Simulation summary

When KMg2BiSe (P21/m) is calculated with r2SCAN+rVV10, the V/N is 30 Å³/atom.
We ran Boltzmann equation in r2SCAN+U on inverse spinel nickel aluminum oxide (Imma) (temperature: 300) and found that its average frequency-normalised phonon broadening at room temperature from r2SCAN+U Boltzmann transport calculations is 0.60 % and its relative contribution of phonon coherences to the lattice thermal conductivity at room temperature (BTE, r2SCAN+U) is 1.00 %.